Calculations on ordered In0.5Ga0.5Sn (P4/mmm) with HSEsol (remark: doubtful: the k-mesh, or the interpolation on it, may be too coarse) yield a density of electronic states g(E) within roughly 0.4 eV on either side of the Fermi level of 0.350 states/eV per atom.

Calculations on arsenic incorporated on the nitrogen sublattice (3-fold site) in FeN4 (iron tetranitride) (P-1) (on 1 of 28 sublattice sites) with r2SCAN yield a density of electronic states g(E) within roughly 0.4 eV on either side of the Fermi level of 0.202 states/eV per atom and a largest atomic spin magnetic moment of 0.481 μB.

With r2SCAN, we obtain for ZrTa3V8 intermetallic (P3m1) a density of electronic states g(E) within roughly 0.4 eV on either side of the Fermi level of 1.168 states/eV per atom.

With PBEsol0, we obtain for phosphorus incorporated on the oxygen sublattice in NiAs-type barium oxide (P6_3/mmc) (on 1 of 24 sublattice sites) a calculated largest eigenvalue gap in the neighborhood of the Fermi level of 2.087 eV, a calculated E_gap (HOMO-LUMO) of 2.087 eV, a net spin magnetisation per cell of 1 μB and a largest atomic spin magnetic moment of 0.629 μB. When undoped BaO (rocksalt, Fm-3m) is measured, the band gap is 4.0 eV.

Calculations on a neutral Pt vacancy (next to 1 Ca, 4 Pt, 3 Sn and 3 Y) in CaYPt4Sn2 (P-6m2) (32-atom cell) with HSE06 yield a density of electronic states g(E) within roughly 0.4 eV on either side of the Fermi level of 0.420 states/eV per atom.

Calculations on a (100)-oriented surface of Ag3In intermetallic (I4/mmm) (8.3 Å slab) with PBEsol yield a mean nearest-neighbor separation of 2.868 Å, a z_max − z_min of the slab's atomic positions of 6.452 Å and a smallest interatomic separation of 2.836 Å.

Calculations on CoIrPt4Al8 (C2/m) with r2SCAN yield an average nearest-neighbor distance around Co (CN = 14) of 2.734 Å and an average nearest-neighbor distance around Ir (CN = 14) of 2.763 Å.

Calculations on a (001)-oriented surface of ScW intermetallic (P4/nmm) (15.0 Å slab) with r2SCAN yield a mean nearest-neighbor separation of 2.779 Å, a z_max − z_min of the slab's atomic positions of 12.43 Å and a smallest interatomic separation of 2.678 Å.

Calculations on a neutral tin-on-nickel antisite defect (next to 4 Cu, 4 Ni and 4 Sn) in Ni3Cu3Sn2 intermetallic (Pmmm) (32-atom supercell) with r2SCAN yield a density of electronic states g(E) within roughly 0.4 eV on either side of the Fermi level of 0.438 states/eV per atom.

With PBEsol, we obtain for NbAu2Ag intermetallic (P4/mmm) an elastic constant C13 of 148.5 GPa, an elastic constant C33 of 212.2 GPa, an elastic constant C44 of 76.09 GPa, a Voigt-Reuss-Hill Poisson ratio ν_VRH of 0.363, a polycrystalline longitudinal sound velocity of 4.005 km/s and an isotropic aggregate V_S of 1.858 km/s.

With r2SCAN, we obtain for the (11-20) surface of Ru2CoNi2Al3 (R3m) (10.2 Å film) a magnetization M of 0.4 μB/atom.

With GAM, we obtain for the zirconium carbide Zr3C (R-3m) (remark: doubtful: it includes the strain energy of another functional's geometry) an E_f of -0.1 eV/atom.